Computed values

cation-codoped polar orthorhombic HfO₂ containing In (3.12% of cation sites) and Nb (3.12% of cation sites), relaxed lattice parameters and positions (zero stress), one Hf₃₀InNbO₆₄ SQS, no configurational averaging / DFT (LDA) / εr^S (static, mean): 21.5 / εa at fixed strain (static, long axis): 19.4 / ε22^S (static): 23.8 / static dielectric constant parallel to the polarization axis c at constant strain: 21.3
Ce-substituted Pca2₁ Hf₀.₅Zr₀.₅O₂, 6.25% of cation sites, film orientation (111), -2% biaxial strain, Hf₁₅Zr₁₅Ce₂O₆₄ simulation cell, one quasi-random structure / DFT (LDA) (remark: not checked against measurements) / εr^S (static, mean): 23.3 / static dielectric constant normal to the film at fixed strain: 24.4 / ε∞ (mean): 5.51 / εa at fixed strain (static, long axis): 20.2 / ε22^S (static): 24.8 / static dielectric constant parallel to the polarization axis c at constant strain: 24.8
tetragonal P42/nmc ZrO₂ with Sc substituting 6.25% of the cation sites and charge-compensating vacancies on 1.56% of the O sites, coherent with the (001) plane of the polar phase at -3% biaxial strain, in its own most stable orientation, one SQS supercell (Zr₃₀Sc₂O₆₃) / DFT (LDA) (remark: the same calculation in r2SCAN+rVV10 missed its lab check) / εr^S (static, mean): 32.3 / static dielectric constant ε33 along the film normal (fixed strain, 4-fold axis along the normal): 20.9 / minimum principal value of the static relative permittivity tensor at fixed strain: 20.9 / intermediate principal value of the clamped static dielectric tensor: 35.4 / maximum principal static dielectric constant, strain-clamped: 40.7
tetragonal (P42/nmc) ZrO2 with Gd on 3.12% of the cation sites and F on 1.56% of the anion sites, stress-free, one quasi-random Zr31GdO63F cell / DFT (r2SCAN) (remark: the same calculation in r2SCAN+rVV10 missed its lab check) / εr^S (static, mean): 58.9 / minimum principal value of the static relative permittivity tensor at fixed strain: 18.3 / intermediate principal value of the clamped static dielectric tensor: 75.4 / maximum principal static dielectric constant, strain-clamped: 83.0
(Al, Ta) co-doped SrHfO₃ perovskite (1 Al and 1 Ta on Hf sites per 8 f.u.), lowest arrangement found, stress-free, space group P-1, pseudocubic axes a ≤ b ≤ c, single domain at 0 K and fixed strain / r2SCAN+rVV10 with PBEsol's Born charges and ε∞ (remark: this method missed its lab check) / directionally averaged static relative permittivity εr: 33.1 / static εr (E ∥ a): 31.0 / zero-frequency dielectric constant for E ∥ b: 32.6 / static k value in the c direction: 35.8
polar Pca2₁ orthorhombic Hf₀.₅Zr₀.₅O₂, relaxed lattice parameters and positions (zero stress), one Hf₁₆Zr₁₆O₆₄ SQS, no configurational averaging / DFT (r2SCAN) / εr^S (static, mean): 23.6 / εa at fixed strain (static, long axis): 20.5 / ε22^S (static): 25.8 / static dielectric constant parallel to the polarization axis c at constant strain: 24.6
polar orthorhombic (Pca21) HfO2 with Y on 6.25% of the cation sites, Sc on 6.25% of the cation sites and compensating vacancies on 3.12% of the O sites, stress-free, one quasi-random Hf28Y2Sc2O62 cell / hybrid DFT (HSE06) / εr^S (static, mean): 20.9 / εa at fixed strain (static, long axis): 18.5 / ε22^S (static): 21.3 / static dielectric constant parallel to the polarization axis c at constant strain: 22.9
monoclinic (P21/c) ZrO2 with La on 3.12% of the cation sites, Y on 3.12% of the cation sites and compensating vacancies on 1.56% of the O sites, stress-free, one quasi-random Zr30LaYO63 cell / DFT (LDA) / εr^S (static, mean): 19.7 / minimum principal value of the static relative permittivity tensor at fixed strain: 16.5 / intermediate principal value of the clamped static dielectric tensor: 20.7 / maximum principal static dielectric constant, strain-clamped: 22.0
polar orthorhombic (Pca21) HfO2 with Sr on 3.12% of the cation sites and compensating vacancies on 1.56% of the O sites, (001) film at +1% biaxial strain, one quasi-random Hf31SrO63 cell / DFT (r2SCAN) (remark: not checked against measurements) / εr^S (static, mean): 23.1 / static dielectric constant normal to the film at fixed strain: 23.9 / ε∞ (mean): 4.65 / εa at fixed strain (static, long axis): 20.3 / ε22^S (static): 25.0 / static dielectric constant parallel to the polarization axis c at constant strain: 23.9
tetragonal P42/nmc Hf₀.₅Zr₀.₅O₂ with Dy substituting 18.8% of the cation sites and charge-compensating vacancies on 4.69% of the O sites, relaxed lattice parameters and positions (zero stress), one Hf₁₃Zr₁₃Dy₆O₆₁ SQS, no configurational averaging / DFT (LDA) (remark: the same calculation in r2SCAN+rVV10 missed its lab check; the tetragonal cell is distorted, and is tetragonal only on average; nearer to cubic than to tetragonal) / εr^S (static, mean): 28.2 / minimum principal value of the static relative permittivity tensor at fixed strain: 25.8 / intermediate principal value of the clamped static dielectric tensor: 27.4 / maximum principal static dielectric constant, strain-clamped: 31.4
Y-substituted CaTiO₃ perovskite (2 Y replacing Ti, 1 O vacancy, 8-f.u. cell), 0 K clamped monodomain response, lowest-energy atomic arrangement found, zero-stress geometry in P1, axes apc ≤ bpc ≤ cpc / DFT-PBEsol (remark: the same calculation in r2SCAN+rVV10 missed its lab check; the cell is polar, so this may be a frozen ferroelectric's response; r2SCAN+rVV10 overestimates undoped CaTiO3's permittivity) / directionally averaged static relative permittivity εr: 33.3 / static εr (E ∥ a): 45.3 / zero-frequency dielectric constant for E ∥ b: 30.9 / static k value in the c direction: 23.8
rutile-based superlattice of TiO₂ and SnO₂ layered parallel to the (100) plane, repeated bilayer of 5 and 1 cation planes, free of stress, P2/m structure, ideal rutile basis, constant-strain monodomain values at 0 K / DFT (LDA) (remark: the same calculation in r2SCAN+rVV10 missed its lab check; the rutile cell can't hold a distortion that may lower it; functionals disagree on whether it's polar; undoped rutile TiO2 comes out much too soft) / directionally averaged static relative permittivity εr: 313 / static dielectric constant perpendicular to the layers: 55.6 / static εr (E ∥ a): 55.6 / zero-frequency dielectric constant for E ∥ b: 103 / static k value in the c direction: 780
polar orthorhombic (space group No. 29) ZrO₂ co-substituted with Al (3.12% of cation sites) and Sc (3.12% of cation sites) plus compensating O-site vacancies (1.56% of O sites), relaxed lattice parameters and positions (zero stress), one Zr₃₀AlScO₆₃ SQS, no configurational averaging / DFT (r2SCAN) / εr^S (static, mean): 26.5 / εa at fixed strain (static, long axis): 22.1 / ε22^S (static): 27.4 / static dielectric constant parallel to the polarization axis c at constant strain: 30.2
Pca2₁ Hf₀.₅Zr₀.₅O₂ with 3.12% Sr on cation sites, compensated by vacancies on 1.56% of O sites, relaxed lattice parameters and positions (zero stress), one Zr₁₆Hf₁₅SrO₆₃ SQS, no configurational averaging / r2SCAN+rVV10 / εr^S (static, mean): 23.1 / εa at fixed strain (static, long axis): 20.3 / ε22^S (static): 24.3 / static dielectric constant parallel to the polarization axis c at constant strain: 24.8
polar orthorhombic (Pca21) HfO2 with Zr on 50% of the cation sites, stress-free, one quasi-random Hf16Zr16O64 cell / DFT-PBEsol / εr^S (static, mean): 24.2 / εa at fixed strain (static, long axis): 21.3 / ε22^S (static): 26.8 / static dielectric constant parallel to the polarization axis c at constant strain: 24.6
tetragonal polymorph of ZrO₂ (P42/nmc) with 3.12% of its cation sites taken by Lu and 3.12% by Nb, relaxed lattice parameters and positions (zero stress), one Zr₃₀LuNbO₆₄ SQS, no configurational averaging / DFT-PBEsol (remark: the same calculation in r2SCAN+rVV10 missed its lab check) / εr^S (static, mean): 51.7 / minimum principal value of the static relative permittivity tensor at fixed strain: 20.2 / intermediate principal value of the clamped static dielectric tensor: 65.2 / maximum principal static dielectric constant, strain-clamped: 69.7
monoclinic (P21/c) ZrO2 with Gd on 6.25% of the cation sites, Si on 3.12% of the cation sites and compensating vacancies on 1.56% of the O sites, stress-free, one quasi-random Zr29Gd2SiO63 cell / DFT-PBEsol / εr^S (static, mean): 20.5 / minimum principal value of the static relative permittivity tensor at fixed strain: 17.5 / intermediate principal value of the clamped static dielectric tensor: 20.5 / maximum principal static dielectric constant, strain-clamped: 23.4
polar orthorhombic (Pca21) Hf0.5Zr0.5O2 with Si on 6.25% of the cation sites, (111) film at -1% biaxial strain, one quasi-random Hf15Zr15Si2O64 cell / r2SCAN+rVV10 (remark: not checked against measurements) / εr^S (static, mean): 25.4 / static dielectric constant normal to the film at fixed strain: 26.2 / ε∞ (mean): 4.80 / εa at fixed strain (static, long axis): 19.2 / ε22^S (static): 27.1 / static dielectric constant parallel to the polarization axis c at constant strain: 30.0
tetragonal (P42/nmc) ZrO2, clamped to the polar phase's (111) plane at +1% biaxial strain, in its own lowest orientation / r2SCAN+rVV10 (remark: this method missed its lab check) / εr^S (static, mean): 53.3 / static relative permittivity perpendicular to the film plane, strain held fixed, 4-fold axis inclined about 55° to the normal: 40.4 / minimum principal value of the static relative permittivity tensor at fixed strain: 17.8 / intermediate principal value of the clamped static dielectric tensor: 54.2 / maximum principal static dielectric constant, strain-clamped: 87.8
polar orthorhombic (Pca21) HfO2 with Mn on 3.12% of the cation sites and compensating vacancies on 1.56% of the O sites, stress-free, one quasi-random Hf31MnO63 cell / DFT-PBEsol / εr^S (static, mean): 22.2 / εa at fixed strain (static, long axis): 19.8 / ε22^S (static): 24.0 / static dielectric constant parallel to the polarization axis c at constant strain: 22.8
Ruddlesden-Popper Sr2TiO4, (001) film at -1% biaxial strain, space group I4/mmm, the ideal Ruddlesden-Popper cell's axes a ≤ b, single domain at 0 K and fixed strain / DFT (LDA) (remark: the same calculation in r2SCAN+rVV10 missed its lab check) / directionally averaged static relative permittivity εr: 40.2 / zero-frequency dielectric constant for E ⊥ film plane: 19.8 / static εr (E ∥ a): 50.3 / zero-frequency dielectric constant for E ∥ b: 50.3 / static k value in the c direction: 19.8
O-deficient monoclinic Hf₀.₅Zr₀.₅O₂ (P21/c) with 1.56% of O sites vacant and uncompensated, coherent with the (111) plane of the polar phase at +2% biaxial strain, in its own most stable orientation, one SQS supercell (Hf₁₆Zr₁₆O₆₃) / r2SCAN+rVV10 (remark: not checked against measurements) / εr^S (static, mean): 19.8 / ε⊥ at constant strain (long axis ≈55°, twofold axis ≈55° to the film normal, normal within the obtuse monoclinic angle): 20.5 / ε∞ (mean): 5.07 / minimum principal value of the static relative permittivity tensor at fixed strain: 16.7 / intermediate principal value of the clamped static dielectric tensor: 21.0 / maximum principal static dielectric constant, strain-clamped: 21.8
tetragonal P42/nmc Hf₀.₅Zr₀.₅O₂ with Ba substituting 3.12% of the cation sites and charge-compensating vacancies on 1.56% of the O sites, coherent with the (001) plane of the polar phase at -3% biaxial strain, in its own most stable orientation, one SQS supercell (Zr₁₆Hf₁₅BaO₆₃) / DFT (r2SCAN) (remark: the same calculation in r2SCAN+rVV10 missed its lab check; the tetragonal cell is distorted, and is tetragonal only on average) / εr^S (static, mean): 29.0 / static dielectric constant ε33 along the film normal (fixed strain, 4-fold axis along the normal): 19.8 / minimum principal value of the static relative permittivity tensor at fixed strain: 19.8 / intermediate principal value of the clamped static dielectric tensor: 31.1 / maximum principal static dielectric constant, strain-clamped: 36.2
a (001) superlattice of rock-salt MgO and CaO, 3 and 1 cation planes in turn, stress-free, space group P4/mmm, pseudocubic axes a ≤ b, single domain at 0 K and fixed strain / r2SCAN+rVV10 with PBEsol's Born charges and ε∞ (remark: not checked against measurements; r2SCAN+rVV10 misses the rise in permittivity seen in real (Be,Mg)O films) / directionally averaged static relative permittivity εr: 16.1 / static dielectric constant perpendicular to the layers: 14.6 / static εr (E ∥ a): 16.9 / zero-frequency dielectric constant for E ∥ b: 16.9 / static k value in the c direction: 14.6